## GaAs, Ga-site vacancy adjacent to Te incorporated on the As sublattice (VGa–TeAs), net spin 2 μB at charge 0 and 1 μB at charge -1
DD-r2SCAN results
remark: from an extrapolated curve; such values missed their lab check
relaxation energy in charge state 0, from the equilibrium geometry of charge state -1: 0.11 eV
Huang–Rhys factor for lattice relaxation after the charge-state change -1 → 0, evaluated in charge state 0: 11

## polar orthorhombic (Pca21) Hf0.5Zr0.5O2 with La on 6.25% of the cation sites and W on 3.12% of the cation sites, stress-free, one quasi-random Zr15Hf14La2WO64 cell, uniform polarization reversal with oxygen crossing the cation planes, through Pbcm
r2SCAN+rVV10 results
remark: not checked against measurements
switching barrier Eb: 139.1 meV per formula unit
ΔE between final and initial polarization states, E_final − E_initial, with dopants kept on their original sites: 3.8 meV per formula unit
Psp (half the switching charge along c): 67.6 μC/cm2

## non-crystalline In–Ga–Zn oxide with [In]:[Ga]:[Zn] = 5:1:6, O atom (bonded to 2 In, 1 Ga and 1 Zn; 3.16 Å from the defect) at an O vacancy with one H 2.5 Å away (charge -1; as H on metal; the missing O was bonded to 3 In; the metals nearest to the vacant site are In at 1.9 Å, In at 2.2 Å, In at 2.4 Å, In at 2.5 Å and Ga at 3.6 Å)
r²SCAN results
remark: such values missed their lab check; a learned potential made the glass; it may ionize in a larger cell; metals trap two of the electrons, and in HSE06 such forms are almost never as stable as charge +1; includes a lasting rearrangement of the glass
¹⁷O quadrupolar coupling constant C_Q: -2.81 MHz
asymmetry parameter η of the electric field gradient tensor: 0.80

## monoclinic ZrO2, N incorporated on the O sublattice (NO), on the O site with 4 Zr neighbours at a mean 2.21 Å, net spin 1 μB at charge 0 and 0 μB at charge -1, in a metastable form at charge 0
HISS results
remark: one charge is never the lowest (negative U); the host also self-traps holes; such values missed their lab check
vertical transition energy for radiative hole capture, initial charge state -1: 0.83 eV
E_abs for hole photoemission to the valence band from q = 0 (vertical): 3.45 eV

## wurtzite CdSe, space group P6₃mc (No. 186), doped with Br at 1.39% of the Se sites (2.4×10^20 cm^-3), periodic array of neutral dopants, at the undoped r2SCAN+rVV10 lattice, no spin-orbit coupling
r²SCAN results
remark: not checked against measurements
VBM shift upon doping, with host-core alignment: -0.022 eV
unfolded spectral weight of the valence band maximum: 98 %
Br contribution to the valence band maximum: 0.1 %
energy shift of the bottom of the conduction band on doping, with the cores of the host atoms lined up: -0.028 eV
CBM spectral weight: 100 %
CBM weight on Br: 0.4 %

## hydroxylated monoclinic (-111) HfO2 with surface densities of 2.3 × 10¹⁴ cm⁻² terminal OH, 2.3 × 10¹⁴ cm⁻² bridging OH and 2.3 × 10¹⁴ cm⁻² H2O, O atom (bonded to H and C; donating an H bond to O) of intact adsorbed acetic acid, coverage 0.76 per nm²
r2SCAN ΔSCF on r2SCAN+rVV10 geometries results
remark: not checked against measurements; at best metastable, as a reacted form is lower
change in oxygen 1s binding energy from that of oxygen bonded to hydrogen and carbon in AcOH vapor: -2.06 eV
initial-state part of the O 1s BE shift, referenced to O bonded to H and C in gaseous AcOH: -0.18 eV
ΔEFS(O 1s) relative to O bonded to H and C in gas-phase AcOH: -1.88 eV

## α-cristobalite SiO2(101) with 4.9 single silanols per nm², C atom (in C8H17FeN2; bonded to 3 H and C; C-C 1.53 Å; one of 4 alike) of the adsorbed product of the step O-H* + Fe(iPr-amd)2 → O-Fe(iPr-amd)* + HiPr-amd (iPr-amd = N,N'-diisopropylacetamidinato), coverage 0.61 per nm²
r2SCAN ΔSCF on r2SCAN+rVV10 geometries results
remark: its lab check passed, but had no case like this; the product may have lower forms; less sure, as electrons probably drifted into a level that the hole pulls down
C 1s core-level binding energy (CLBE, from the surface's pre-adsorption vacuum level, aligned to one measured peak): 289.94 eV

## single F adatom on bare rutile TiO2(110)
r2SCAN+rVV10 results
remark: this method missed its lab check on barriers; it may desorb before it hops; the search for paths was incomplete; a saddle lies slightly off the traced path; may depend on the cell and k-mesh; depends on the slab's thickness
minimum activation energy for surface diffusion by hopping: 1.287 eV
hopping diffusion barrier along the second easiest direction: 3.072 eV